Computed values

r2SCAN meta-GGA gives francium calcium phosphide (Fr4CaP2) (space group R-3m) a density of states within about 0.2 eV of the Fermi energy of 0.788 states/eV per atom, a G_Hill of 3.61 GPa, an E_Hill of 9.80 GPa, a C11 of 17.28 GPa, a C12 of 7.67 GPa and a C13 of 6.85 GPa.
r2SCAN meta-GGA predicts that monoclinic zinc molybdenum oxide has an onset energy of strong light absorption (abs. coeff. 10/μm) of 3.161 eV, a R at 589 nm of 21.60 %, an index of refraction n for 589 nm light of 2.737, an imaginary refractive index (589 nm) of 0.000 and an index of refraction n for 193 nm light of 1.920.
r2SCAN meta-GGA predicts that ordered InAs0.25Sb0.75 (space group R3m) (cell parameters taken from In4PSb3) has a density of states within about 0.2 eV of the Fermi energy of 0.031 states/eV per atom.
HSE06 hybrid DFT gives FePdS2 (space group P-6m2) (-1% uniaxial strain along [0001]) a density of states within about 0.2 eV of the Fermi energy of 0.296 states/eV per atom, a spin polarisation in the vicinity of the Fermi level of 50.22 % and a largest local spin magnetic moment μ_spin of 2.712 μ_B.
HSE06 hybrid DFT predicts that CoPt6Sn intermetallic (space group P4/mmm) ((001) biaxial strain, ε = +2%) has a density of states within about 0.2 eV of the Fermi energy of 0.358 states/eV per atom, a spin polarisation in the vicinity of the Fermi level of -14.89 % and a largest local spin magnetic moment μ_spin of 2.529 μ_B.
WC predicts that SrI2 (space group P63/mmc) has a formation energy per atom of -1.73 eV/atom. Measurements on SrI2 (Pbca) find a formation enthalpy of -563.1 kJ/mol (298 K).
HSE06 hybrid DFT predicts that Lu2InGa (space group P4/mmm) has a V/N of 23.3 Å^3/atom.
DFT-LDA gives SnSi7C3Ge5 (space group R3m) ([1-100], [11-20] shear strain component = +2.25%) a density of states within about 0.4 eV of the Fermi energy of 0.108 states/eV per atom.
r2SCAN meta-GGA predicts that Ru5CoNi2 (space group I4/mmm) (at 16 GPa) has a unit-cell edge length a of 5.147 Å, a unit-cell parameter c of 7.221 Å, a crystallographic density D_x of 11.84 g/cm³, an avg. NN distance r_NN of 2.563 Å, a d_min(Ni–first shell) of 2.563 Å and a maximum first-shell bond length around nickel of 2.573 Å.
r2SCAN+rVV10 predicts that cadmium tin magnesium oxide (CdSnMg2O4) (space group Pmm2) has a formation energy per atom of -1.81 eV/atom.
DFT (PBEsol) predicts that CsNa2As (space group R3m) has a theoretical VBM–CBM gap of 0.00 eV.
rSCAN gives barium calcium silver oxide (BaCa2Ag3O6) (space group C2/m) (remark: doubtful: it includes the strain energy of another functional's geometry) a formation energy per atom of -1.65 eV/atom.
DFT (PBEsol) predicts that LiAlS2 (space group I-42d) has a formation energy per atom of -1.29 eV/atom.
MACE-MPA-0 (machine-learned potential) predicts that MgZr8 intermetallic (space group P6/mmm) has a bulk elastic modulus of 87 GPa.
r2SCAN meta-GGA gives NbN (space group Fm-3m) (at 1.5 GPa) a crystallographic density D_x of 8.314 g/cm³, an avg. NN distance r_NN of 2.202 Å and a minimum Nb–neighbor distance d_min of 2.202 Å. When NbN (NaCl type, Fm-3m) at ambient pressure is measured, the density is 8.4 g/cm³.
PET-MAD-S 1.6 (machine-learned potential) gives GeSi3C3Sn (space group P3m1) (-2% strain applied along the [0001] axis) a V/N of 13.8 Å^3/atom.
vdW-DF2 gives Al2TeSe (space group P-6m2) a lowest zone-centre optic mode frequency (negative when imaginary) of 16.40 cm^-1.
AM05+U predicts that MgErIr4 intermetallic (space group F-43m) has a theoretical VBM–CBM gap of 0.00 eV.
DFT (PBEsol) gives SnSiFe6Ge4 (space group P6/mmm) a total magnetic moment per atom of 0.61 μ_B/atom.
DFT (PBEsol) predicts that MnCr2Co3 intermetallic (space group C2/m) has a density of states within about 0.2 eV of the Fermi energy of 1.046 states/eV per atom, a G_Hill of 164.1 GPa, an E_Hill of 415.3 GPa, an isotropic Poisson ratio (VRH) of 0.266, an aggregate compressional wave velocity V_P of 7.556 km s⁻¹ and an isotropic aggregate V_S of 4.268 km s⁻¹.
PET-OMat-S (machine-learned potential) predicts that ordered Hf0.5Ti0.5GeO4 (space group Imm2) ((001) biaxial strain, ε = +1.5%) has an energy relative to the unstrained structure of 4.554 meV/atom and a mean in-plane stress σ_∥ (positive = tensile) of 4.393 GPa.
DFT (PBEsol) gives iron silicide (Fe5Si) (space group P-62m) (+1% (0001) biaxial strain, out-of-plane dimension fixed) a density of states within about 0.2 eV of the Fermi energy of 1.166 states/eV per atom, a spin polarisation in the vicinity of the Fermi level of 18.60 %, a largest local spin magnetic moment μ_spin of 0.990 μ_B, a magnetocrystalline anisotropy energy (positive for an easy axis) of -0.002 meV/atom, a K_MCA (> 0 for an easy axis) of -0.033 MJ/m³ and a m_L (most magnetic element) of 0.025 μ_B.
PBEsol+DMFT predicts that platinum cobalt silicide (Pt2CoSi) (space group Fmmm) has a maximum PM-phase persistent d-shell moment of 0.678 μ_B, a max. d-shell μ_inst of 1.536 μ_B and a quasiparticle mass renormalisation of 1.891.
r2SCAN meta-GGA predicts that MnFeCo3Ni3 intermetallic (space group Cccm) ((001) biaxial strain, ε = +1%) has a density of states within about 0.4 eV of the Fermi energy of 0.682 states/eV per atom, a spin polarisation in the vicinity of the Fermi level of -57.11 %, a largest local spin magnetic moment μ_spin of 3.535 μ_B, an energy relative to the unstrained structure of 1.239 meV/atom and a mean in-plane stress σ_∥ (positive = tensile) of 1.648 GPa.